SnSi3C4 [P-43m] / LAK / mixing energy relative to SnC and SiC in the F-43m structure: 123.2 meV atom⁻¹